Simulation summary

HSE06 run on Cu2CdSiS4 (Pmn21, #31) finished: theoretical electronic band gap = 2.39 eV; vs experiment: band gap 2.45 eV (wurtz-stannite, 300 K, indirect)
r2SCAN run on Os3Ir7Al11 (Cmmm, #65) finished: theoretical electronic band gap = 0.00 eV
r2SCAN run on CuZr8N8S5 (R3m, #160) finished: theoretical electronic band gap = 0.00 eV
HSE06 run on Sr2TaN3 (C2/c, #15) finished: theoretical electronic band gap = 3.51 eV